{"compound": "underdense amorphous InGaZnO4 of density 5.24 g/cm³", "system": "O atom (bonded to 1 Ga and 2 Zn; 3.06 Å from the defect) at interstitial H (charge -1; as H on metal; nearest metals Ga at 1.6 Å, Zn at 3.1 Å, Zn at 3.2 Å, Ga at 3.2 Å and Zn at 3.3 Å)", "method": "r²SCAN", "remark": "not checked against measurements; a learned potential made the glass; usually not the lowest form at this charge; without the cell's charged background, about 0.2 eV higher per unit of positive charge; with the core hole its sign may differ", "initial-state O 1s binding-energy shift (relative to its element's mean in the defect-free film) [eV]": 0.02, "initial-state O 1s binding-energy shift (relative to the same atom without the defect) [eV]": -0.01}